| formula | symmetry | method | result |
|---|---|---|---|
| zirconium oxide Zr6O | P-31m, trigonal | DFT-r2SCAN | CIELAB lightness L* 81; CIE a* 0.00; CIELAB b* 1; chroma (C*ab) 1 |
| inverse Heusler Fe2NiGa | - | DFT-r2SCAN | heat of formation -0.18 eV per atom |
| yttrium tin selenide Y3SnSe6 | Cmc21, orthorhombic | r2SCAN+rVV10 | per-atom electron population of the occupied Y(4d) states 1.8; per-atom electron population of the occupied Sn(5s) states 1.6; centre of gravity of the occupied Sn 5s states with respect to the Fermi energy -6.98 eV; per-atom electron population of the occupied Sn(5p) states 1.9; per-atom electron population of the occupied Se(4p) states 4.6; centre of gravity of the occupied Se 4p states with respect to the Fermi energy -2.84 eV |
| zinc aluminum molybdenum oxide ZnAlMoO4 | Cmcm, orthorhombic | DFT-HSE06 | calculated min. direct gap 2.81 eV |
| intermetallic Ag2ZnAl | P2/m, monoclinic | DFT-r2SCAN | per-atom electron population of the occupied Ag(4d) states 9.8; centre of gravity of the occupied Ag 4d states with respect to the Fermi energy -5.61 eV; per-atom electron population of the occupied Zn(3d) states 10; centre of gravity of the occupied Zn 3d states with respect to the Fermi energy -7.90 eV; per-atom electron population of the occupied Al(3p) states 2.8; centre of gravity of the occupied Al 3p states with respect to the Fermi energy -3.96 eV |
| intermetallic Y2Bi | Pnma, orthorhombic | r2SCAN+rVV10 | magnetization M 0.37 μB/atom |
| NbCo8 | I4/mmm | DFT-r2SCAN | CIELAB lightness L* 82; CIE a* 1; CIELAB b* 0.00; chroma (C*ab) 1 |
| intermetallic LaMg4Zn | P-62m, hexagonal | DFT-r2SCAN | incompressibility 44 GPa |
| Ba2MgSn | Fm-3m | DFT-r2SCAN | ε2 at 3 eV excluding the intraband (Drude) term 4.9; ε2 at 5 eV excluding the intraband (Drude) term 3.1 |
| palladium platinum phosphide Pd4Pt3P2 | P-1, triclinic | DFT-r2SCAN | C11 275 GPa; C12 184 GPa; C13 154 GPa; C22 282 GPa; C23 142 GPa; C33 190 GPa |
| intermetallic Ca3Mg7Pd4 | C2/m, monoclinic | DFT-r2SCAN | bare conduction-electron plasma energy Ep 4.39 eV; unscreened plasma energy (minimum over polarisation directions) 3.93 eV; position of the lowest plasmon resonance 9.83 eV; −Re(ε)/Im(ε) at a wavelength of 633 nm 1.9; percentage of solar radiation absorbed by an opaque slab 22 %; daylight transmission at 10 nm thickness 43 % |
| K4Ti2(O2)2F8·H2O | C2/c | DFT-r2SCAN | ⟨V_Bader⟩(K) 19.3 Å^3; ⟨V_Bader⟩(Ti) 6.6 Å^3; ⟨V_Bader⟩(O) 15.8 Å^3; ⟨V_Bader⟩(H) 2.0 Å^3; ⟨V_Bader⟩(F) 15.2 Å^3 |
| sodium bismuth cobalt fluoride NaBiCo2F8 | Cmmm, orthorhombic | DFT-HSE06 | calculated min. direct gap 4.90 eV; calculated band gap with SOC 4.37 eV |
| holmium indium nitride Ho3InN | Pm-3m, cubic | DFT-r2SCAN | per-atom electron population of the occupied Ho(5d) states 1.9; centre of gravity of the occupied Ho 5d states with respect to the Fermi energy -2.48 eV; per-atom electron population of the occupied In(5s) states 1.1; centre of gravity of the occupied In 5s states with respect to the Fermi energy -6.15 eV; per-atom electron population of the occupied In(5p) states 2.5; centre of gravity of the occupied In 5p states with respect to the Fermi energy -1.97 eV |
| intermetallic Mg5Ag4Bi | P4/mmm, tetragonal | DFT-r2SCAN | average QTAIM charge of Mg 1.53 e; average QTAIM charge of Ag -1.65 e; average QTAIM charge of Bi -1.05 e |
| V4ZnInC2 | P-6m2 | DFT-r2SCAN | per-atom electron population of the occupied In(5p) states 2.3; centre of gravity of the occupied In 5p states with respect to the Fermi energy -3.90 eV; per-atom electron population of the occupied C(2p) states 3.3; centre of gravity of the occupied C 2p states with respect to the Fermi energy -4.59 eV |